First-principles data

cyclo-CH(O)CHCHCHCH_ads at the Mo(321) surface | rev-vdW-DF2 | d(O_ads–Mo_surf), shortest 2.09 Å | d(C_ads–Mo_surf), shortest 2.22 Å | length of the O–C bond in the adsorbed state 1.47 Å | r_max(C–C), adsorbate-internal bonds 1.59 Å
H₂O/β-Mo₂N(001) adsorption system, bare surface, molecular adsorption, coverage 0.69 nm⁻² | RPBE (remark: the surface is metastable, as it has a lower form) | length of the shortest adsorbate-to-surface O-Mo bond 2.39 Å